[rSCAN] As2 Au1 K5 [R-3m, #166] (remark: doubtful: it includes the strain energy of another functional's geometry): energy of formation = -0.53 eV per atom